DFT results

Calculations on a Si DB with three Si nearest neighbours near the interface of Si(001)/SiO<sub>2</sub>/ZrO<sub>2</sub> (0.6 Å into the silicon from its upper (001) interface with SiO<sub>2</sub> (interface 1)) with HISS (remark: one site in one model; the same calculation in HSE06 failed its lab check) yield a +1/0 CTL with respect to the VBM of Si of 0.07 eV and a 0/-1 CTL with respect to the VBM of Si of 1.16 eV.

With LAK on r²SCAN geometries, we obtain for a Ga atom (bonded to 5 O; to 4 O without the defect; 3.69 Å from the defect) at an O vacancy holding one H (charge -1; as H on metal; the missing O was bonded to 2 In and 1 Ga; nearest metals Ga at 1.9 Å, In at 2.0 Å, In at 2.2 Å, Zn at 3.3 Å and Zn at 3.4 Å) in amorphous InGaZnO<sub>4</sub> with a low mass density of 4.75 g cm⁻³ (remark: such values missed their lab check; a learned potential made the glass; the structure isn't a minimum in HSE06; metals trap two of the electrons, and in HSE06 such forms are almost never as stable as charge +1) a C_Q(⁷¹Ga) of 9.1 MHz.

Calculations on a surface Ni atom (bonded to 5 Si, and to Hf of the adsorbate; 0.2 Å below the adsorbate-free surface's top heavy atom) beside intact adsorbed HfCl4 on clean NiSi(010) slab (Miller indices referred to the Pnma cell with b shortest) (0.89 nm⁻² coverage) with r²SCAN+rVV10 (remark: the thin slab distorts; the surface is metastable, as it has a lower form) yield a smallest bonded Ni–Si distance of 2.29 Å, a largest bonded Ni–Si distance of 2.56 Å and a Ni–Hf bond length to the adsorbate of 2.43 Å.

With PBEsol on rescaled r²SCAN geometries, we obtain for boron hopping between interstitial positions in titanium (Ti) [P6<sub>3</sub>/mmc] (remark: the same calculation in r2SCAN missed its lab check on diffusivities) a migration barrier for 3D diffusion without ZPE correction of 1.24 eV and an energy barrier to diffusion in 3D with zero-point vibrational energy from r2SCAN of 1.20 eV.

With HISS, we obtain for a Si dangling bond (backed by three Si, a centre of the Pb family) near the interface of HfO<sub>2</sub>/SiO<sub>2</sub> stack on Si(110) (0.8 Å into the Si from interface 1, the upper (110) face of Si against SiO2, Fermi level at the VBM of Si, against H2 molecules) (remark: one site in one model; not checked against measurements) a ΔE<sub>f</sub> (q = +1) from the H-terminated site of 0.97 eV, a ΔE<sub>f</sub> (q = 0) from the H-terminated site of 1.21 eV and a ΔE<sub>f</sub> (q = -1) from the H-terminated site of 2.44 eV.

Calculations on the reaction WHF<sub>2</sub>(g) + e⁻ → WF<sub>2</sub>(g) + H⁻(g) with CCSD(T)//ωB97X-D3(BJ) (remark: not checked against measurements; a ground state's spin is unsure) yield a thermochemical onset at 0 K of 1.79 eV.

Calculations on Si<sub>3</sub>Ge (space group P-4m2) in which Sb replaces 6.25% of the Ge atoms (7.5×10²⁰ cm⁻³) (long-range-ordered alloy, regularly spaced neutral dopants, constrained to the pristine r2SCAN cell, no SO coupling) with HSE06 on r²SCAN geometries (remark: this method missed its lab check) yield an optical effective mass for E ∥ c (pure host, rigid bands, equal electron count) of 0.414 m_e and a basal-plane (⊥ c) electron conductivity mass of the pristine host under equivalent rigid-band n-type doping of 0.443 m_e.

Calculations on chain-C6 adsorbed on Al-terminated γ-TiAl(110) (chain-C6: a chain of bare carbon atoms) with optB88-vdW//rev-vdW-DF2 (remark: the same calculation in rev-vdW-DF2 missed its lab check) yield a ΔE<sub>f</sub> [CH<sub>4</sub>(g)/H<sub>2</sub>(g) reference] of 7.71 eV.